Calculated properties

With r2SCAN+rVV10, we obtain for Ba2AsTe5 [Cm] a states at Fermi level with spin-orbit coupling of 0.28 per eV per atom.